Computed values

DFT-PBEsol run on rhombohedral RuCo5Ni(11-20) slab in R3m, 5.0 Å thick film finished: surface energy σ = 2.80 J m-2
MACE-MPA-0 (machine-learned potential) run on CdIn4P4S in R3m, Al substituting for In (site 4 of 4), 1 in 16 finished: ΔE_sub = -0.68 eV